{"compound": "Sr6N2Te3", "space_group": "R-3c", "method": "r²SCAN+rVV10", "average QTAIM atomic volume of Sr [Å³]": 20.0, "average QTAIM atomic volume of N [Å³]": 21.7, "average QTAIM atomic volume of Te [Å³]": 51.9}
{"compound": "Ca2ZrMoO6", "space_group": "P-1", "method": "r²SCAN+U", "average QTAIM atomic volume of Ca [Å³]": 12.1, "average QTAIM atomic volume of Zr [Å³]": 9.9, "average QTAIM atomic volume of Mo [Å³]": 10.4, "average QTAIM atomic volume of O [Å³]": 13.6}
{"compound": "Zr2PdSb3", "space_group": "P-4m2", "method": "DFT-r2SCAN", "average QTAIM atomic volume of Zr [Å³]": 15.2, "average QTAIM atomic volume of Pd [Å³]": 20.6, "average QTAIM atomic volume of Sb [Å³]": 28.0}
{"compound": "Ca2RuB10", "space_group": "Pbam", "method": "DFT-r2SCAN", "average QTAIM atomic volume of Ca [Å³]": 12.5, "average QTAIM atomic volume of Ru [Å³]": 17.2, "average QTAIM atomic volume of B [Å³]": 9.5}
{"compound": "Ni21In2P6", "space_group": "Fm-3m", "method": "DFT-r2SCAN", "average QTAIM atomic volume of Ni [Å³]": 11.0, "average QTAIM atomic volume of In [Å³]": 15.8, "average QTAIM atomic volume of P [Å³]": 11.8}
{"compound": "Sr2Ni3PtGe4", "space_group": "P-4m2", "method": "DFT-r2SCAN", "average QTAIM atomic volume of Sr [Å³]": 17.1, "average QTAIM atomic volume of Ni [Å³]": 15.4, "average QTAIM atomic volume of Pt [Å³]": 22.9, "average QTAIM atomic volume of Ge [Å³]": 18.6}
{"compound": "C12H12Br4CuN2", "space_group": "P-1", "method": "r²SCAN+rVV10", "average QTAIM atomic volume of N [Å³]": 11.8, "average QTAIM atomic volume of H [Å³]": 6.5, "average QTAIM atomic volume of Cu [Å³]": 12.4, "average QTAIM atomic volume of C [Å³]": 9.9, "average QTAIM atomic volume of Br [Å³]": 36.2}
{"compound": "LaHSe", "space_group": "P63/mmc", "method": "DFT-r2SCAN", "average QTAIM atomic volume of La [Å³]": 20.5, "average QTAIM atomic volume of H [Å³]": 8.6, "average QTAIM atomic volume of Se [Å³]": 30.4}